Calculated properties

ωB97M-V//r2SCAN+rVV10 predicts that the reaction O-[C5H13O2Si]* + Ru(EtCp)2 → O-Ru(EtCp)* + [C5H13O2Si]EtCp (Ru(EtCp)2 = bis(ethylcyclopentadienyl)ruthenium) at a full inhibitor layer of trimethoxy(propyl)silane (bound by Si(nPr)(OMe)3 + H* → SiC5H13O2* + CH4O; 2.8 per nm²) on amorphous SiO2 with 4.1 OH per 100 Å² of surface (1.45 nm² cell) (remark: not checked against measurements; from a constrained structure, not a true saddle; one patch of a glass that a learned potential made; the slab has a lower form) has a transition-state energy (relative to the separated reactants) of 4.97 eV and an activation barrier (from the adsorbed state) of 5.70 eV.
ωB97M-V//r2SCAN+rVV10 gives the reaction O-[C4H13NSi]* + MoO2Cl2 → O-MoOCl2(O[C4H13NSi])* at a full inhibitor layer of bis(dimethylamino)dimethylsilane (bound by SiMe2(NMe2)2 + 2 H* → SiC4H13N* + C2H7N; 2.0 per nm²), less one molecule per cell, on amorphous WO3 with 4.1 OH per nm² (a model of tungsten's native oxide) (1.46 nm² cell) (remark: not checked against measurements; one patch of a glass that a learned potential made) a transition-state energy (relative to the separated reactants) of 0.60 eV, an activation barrier (from the adsorbed state) of 1.81 eV and a reaction energy (from the separated reactants to the adsorbed products) of -0.10 eV.
r2SCAN on r2SCAN+rVV10 geometries predicts that the reaction In-O + H2O → In-OH + H-O of one molecule with one In-O bond in amorphous phase of InGaZnO4 (at one 2.09 Å bond picked as typical, with the attacked In bonded to 5 O, and the leaving O to 1 Ga, 1 Zn and 1 In at angles of 102° and 137° to the bond) (remark: barely checked against measurements; a learned potential made the glass; other bonds change too; probably about 0.2 eV too low, to judge by coupled cluster on molecules; the search is unsure in glasses with a metal; the attacked bond doesn't fully break) has a transition-state energy (relative to the free gas and the empty glass) of 1.40 eV.
rev-vdW-DF2//r2SCAN+rVV10 gives the reaction N-H* + Ru(tmm)(CO)3 → N-Ru(CO)3(tmm·H)* (Ru(tmm)(CO)3 = tricarbonyl(trimethylenemethane)ruthenium) at a full inhibitor layer of 2,2,6,6-tetramethyl-3,5-heptanedione (enol) (bound by Hthd + NH2* → C11H19O2* + NH3; 1.7 per nm²) on NH2/NH-terminated amorphous Si3N4 (4.3 NH2/nm², 4.3 NH/nm²) (1.16 nm² cell) (remark: not checked against measurements; from a constrained structure, not a true saddle; its edge-sharing tetrahedra may be unusually reactive; one patch of a glass that a learned potential made; the slab has a lower form) a transition-state energy (relative to the separated reactants) of 4.02 eV, an activation barrier (from the adsorbed state) of 4.47 eV and a shift of the transition-state energy by the inhibitor (inhibited less uninhibited surface, each at its best site) of 3.63 eV.
rev-vdW-DF2//r2SCAN+rVV10 predicts that the reaction [CH3S]* + Ru(tmm)(CO)3 → [CH3S]Ru(tmm)(CO)2* + CO (Ru(tmm)(CO)3 = tricarbonyl(trimethylenemethane)ruthenium) at a full inhibitor layer of methanethiol (bound by MeSH → CH3S* + ½ H2; 6.1 per nm²) on bare copper(111) (1.48 nm² cell) (remark: not checked against measurements; an unconfirmed saddle) has a transition-state energy (relative to the separated reactants) of 1.60 eV and an activation barrier (from the adsorbed state) of 2.07 eV.
rev-vdW-DF2 on r2SCAN+rVV10 geometries predicts that the reaction Si-H + HF → Si-F + H2 of one molecule with one Si-H bond in silicon (amorphous, hydrogenated, 10 at.% H, cell formula H12Si108) (at one 1.49 Å bond picked for a low transition state, with the attacked Si bonded to H at 1.49, H at 1.49, Si at 2.30 and Si at 2.30 Å, and the leaving H to Si at 1.49 Å, the 2nd of 2 such) (remark: barely checked against measurements; a learned potential made the glass; other bonds change too; some cells of the glass have a lower form; probably about 0.2 eV too low, to judge by coupled cluster on molecules; the highest of 2 saddles) has a transition-state energy (relative to the free gas and the empty glass) of 1.01 eV.
rev-vdW-DF2//r2SCAN+rVV10 predicts that the reaction [CH3O3S]* + HfCp(NMe2)3 → NMe2* + [CH3O3S]Hf(C5H5)(NMe2)2* (HfCp(NMe2)3 = (cyclopentadienyl)tris(dimethylamido)hafnium) at a full inhibitor layer of methanesulfonic acid (bound by MeSO3H → CH3SO3* + ½ H2; 5.7 per nm²) on bare ruthenium(0001) (1.57 nm² cell) (remark: not checked against measurements; from a constrained structure, not a true saddle; its electronic state is in doubt) has a transition-state energy (relative to the separated reactants) of 6.07 eV and an activation barrier (from the adsorbed state) of 6.71 eV.
r2SCAN+rVV10 gives the reaction SiH2I2 → SiH2I* + I* at a full inhibitor layer of aniline (bound by aniline → C6H6N* + ½ H2; 4.5 per nm²), less one molecule per cell, on pristine TiN(100) (1.78 nm² cell) (remark: not checked against measurements; an unconfirmed saddle) a transition-state energy (relative to the separated reactants) of -0.37 eV and an activation barrier (from the adsorbed state) of 0.39 eV.
HSE06-D3(BJ)//r2SCAN+rVV10 gives the reaction O-[C2H6ClSi]* + MoCl5 → O-MoCl4* + [C2H6ClSi]Cl at a full inhibitor layer of dichlorodimethylsilane (bound by SiMe2Cl2 + H* → SiC2H6Cl* + HCl; 3.6 per nm²) on amorphous Al2O3 with 7.2 OH per nm² (1.11 nm² cell) (remark: not checked against measurements; from a constrained structure, not a true saddle; one patch of a glass that a learned potential made; the slab has a lower form) a transition-state energy (relative to the separated reactants) of 2.88 eV and an activation barrier (from the adsorbed state) of 3.52 eV.
optB88-vdW//r2SCAN+rVV10 gives the reaction HfCl4 → HfCl3* + Cl* at a full inhibitor layer of methanesulfonic acid (bound by MeSO3H → CH3SO3* + ½ H2; 6.1 per nm²), less one molecule per cell, on bare tungsten(110) (1.48 nm² cell) (remark: not checked against measurements; from a constrained structure, not a true saddle; the inhibitors move aside, over an unknown barrier; the top may be a constrained point on the way into the layer) a transition-state energy (relative to the separated reactants) of -0.48 eV and a shift of the transition-state energy by the inhibitor (inhibited less uninhibited surface, each at its best site) of 1.97 eV.
rev-vdW-DF2//r2SCAN+rVV10 gives the reaction [C4H9O3P]H* + MoCl5 → [C4H9O3P]MoCl4* + HCl at a full inhibitor layer of butylphosphonic acid (bound by BuPO3H2 + OH* → PC4H10O3* + H2O; 3.3 per nm²), less one molecule per cell, on amorphous HfO2 with 6.7 OH per 100 Å² of surface (1.19 nm² cell) (remark: not checked against measurements; from a constrained structure, not a true saddle; one patch of a glass that a learned potential made; the true top may be higher) a transition-state energy (relative to the separated reactants) of 0.52 eV and an activation barrier (from the adsorbed state) of 1.70 eV.
r2SCAN+rVV10 predicts that the reaction MoO2Cl2 → MoO2Cl* + Cl* at a full inhibitor layer of acetic acid (bound by AcOH → C2H3O* + O* + ½ H2; 3.9 per nm²), less one molecule per cell, on bare molybdenum(110) (1.54 nm² cell) (remark: not checked against measurements) has a transition-state energy (relative to the separated reactants) of -2.52 eV, an activation barrier (from the adsorbed state) of 0.14 eV and a reaction energy (from the separated reactants to the adsorbed products) of -3.21 eV.
r2SCAN+rVV10 predicts that the reaction Si-CH3 + H2 → Si-H + CH4 of one molecule with one Si-CH3 bond in organosilicate glass (SiCOH) with one methyl group to three Si (modelled as Si30C10O55H30) (at one 1.83 Å bond picked for a low product, with the attacked Si bonded to 3 O and 1 C, and the leaving C to 3 H and 1 Si at angles of 110°, 111° and 112° to the bond) (remark: barely checked against measurements; the glass is a bond-switching model; other bonds change too; probably about 0.2 eV too low, to judge by coupled cluster on molecules) has a transition-state energy (relative to the free gas and the empty glass) of 2.76 eV and an activation barrier (from the molecule's lowest state beside the bond) of 2.54 eV.
rev-vdW-DF2//r2SCAN+rVV10 gives the reaction O-H* + Zr(NMe2)4 → O-Zr(NMe2)3* + HNMe2 (Zr(NMe2)4 = tetrakis(dimethylamido)zirconium) at a full inhibitor layer of (dimethylamino)trimethylsilane (bound by SiMe3(NMe2) + H* → SiC3H9* + C2H7N; 3.0 per nm²), less one molecule per cell, on m-ZrO2(-111) hydroxylated with 4.5 bridging OH nm⁻² (1.33 nm² cell) (remark: not checked against measurements; a higher saddle may lie on the way; an unconfirmed saddle) a transition-state energy (relative to the separated reactants) of -0.26 eV, an activation barrier (from the adsorbed state) of 0.47 eV and a shift of the transition-state energy by the inhibitor (inhibited less uninhibited surface, each at its best site) of 1.74 eV.
rev-vdW-DF2//r2SCAN+rVV10 gives the reaction C6H11O* + H2O → C6H12O + OH* at a full inhibitor layer of 3-hexyne (bound by hexyne + H* → C6H11*; 2.8 per nm²) on Cu2O(100) with 5.6 bridging OH per nm² (a model of copper's native oxide) (1.43 nm² cell) (remark: r2SCAN+rVV10 missed its lab check on layers' densities and losses; the reference surface relaxed to a lower form) a transition-state energy (relative to the separated reactants) of 0.41 eV, a reaction energy (from the separated reactants to the adsorbed products) of 0.22 eV, a reaction energy (from the separated reactants to the separated products) of 0.29 eV and a desorption energy of the gaseous product of 0.08 eV.
ωB97M-V//r2SCAN+rVV10 gives the reaction Ga(CH3)3(g) + H* → Ga(CH3)2* + CH4(g) (exchange with a surface group; the molecule's C atom bonds to the surface group's H atom, and the rest of the molecule stays on the surface) at a surface N adatom on H-covered GaN(0001)-2×2 with N adatoms (1.05 nm² cell) (remark: not checked against measurements; a lower path may exist) a transition-state energy (relative to the separated reactants) of 0.69 eV and a reverse barrier (from the adsorbed products) of 1.87 eV.